Calculated properties

Within HSE, ordered Zr<sub>0.5</sub>Ti<sub>0.5</sub>O<sub>2</sub> [I4<sub>1</sub>/a] (remark: doubtful: it includes the strain energy of another functional's geometry) is found to have a mixing enthalpy with respect to P42/nmc ZrO<sub>2</sub> and P42/nmc TiO<sub>2</sub> of -67.12 meV atom⁻¹.